Simulation summary

Compound; Space group; System; Functional; Remark; Result
ScHfP2; R-3m; (10-10) surface, 10.6 Å film; HSE12s; -; calculated band gap 0.00 eV
PdNi₂Al₃(110) surface; P4/mmm; t_film = 6.2 Å; HSE06; doubtful: it includes the strain energy of another functional's geometry; surface energy 1.60 J/m2
Mg14NbBi; P-6m2; neutral Mg vacancy (next to 10 Mg and 2 Nb), 48-atom cell, from the pure elements; HSE06; doubtful: it includes the strain energy of another functional's geometry; formation energy 1.34 eV
LaYS₂; R3̄m; neutral sulfur-site vacancy (V_S), 28-site supercell, all Δμ = 0 relative to the elemental phases; r2SCAN+SOC; -; formation energy 4.98 eV
Hf₄ZrS₂Se₈; P3m1; neutral selenium-site vacancy (V_Se) (site 5 of 8), 45-site supercell, all Δμ = 0 relative to the elemental phases; PET-OMat-S+D3(BJ) (machine-learned potential); -; formation energy 3.11 eV
Au5Ag; P-62m; (10-10) surface, 17.2 Å film; HSE06; -; density of states within about 0.2 eV of the Fermi level 0.243 states/eV per atom
CaRh₂Si₂(100) surface; I4/mmm; t_film = 4.0 Å; r²SCAN; doubtful; density of states within about 0.2 eV of the Fermi level 0.549 states/eV per atom
Cs2HgF6; Fm-3m; -; r²SCAN; -; volume 20.9 Å³/atom